compound  symmetry  system  functional  surface energy [J/m²]
LiCu4  I4/m  (110) surface  r2SCAN  1.4
TiNb$_{2}$C$_{2}$  R$\bar{3}$m, #166  (0001) surface  r2SCAN  2.7
VCrSi$_{4}$  P2, #3  (010) surface  r2SCAN  1.9
AgCdAlTe3  Cm  (51-2) surface  r2SCAN  0.3
ditungsten trinitride  Cm, #8  (011) surface  r2SCAN  2.4
ZrCuSi$_{2}$  P4/nmm, #129  (113) surface  r2SCAN  1.6
niobium iron antimonide half-Heusler  -  (110) surface, no spin  r2SCAN  2.1
Al$_{2}$Hf$_{5}$N$_{3}$  R$\bar{3}$m, #166  (01$\bar{1}$5) surface  r2SCAN  1.8